Task: estimate the transition-state theory on r2SCAN+rVV10 (no better than guessing on published processes) result for the initial uptake of tricarbonyl(trimethylenemethane)ruthenium after the inhibitor methanethiol (100 Pa; a layer with a one-molecule gap in each cell wherever it stays) on bare TiN(100) vs. amorphous SiO2 (4.1 OH nm⁻²) (P_prec = 10 Pa) (remark: this method missed its lab check on sticking probabilities; first steps on ideal surfaces, not a film's selectivity; one patch of a glass that a learned potential made; the reference surface relaxed to a lower form; the slab has a lower form; this approach missed its lab check on selectivity; uptake on TiN(100) is rough).
Answer: log10 of the uptake rate on TiN(100) over that on SiO2 at 150 °C -16.8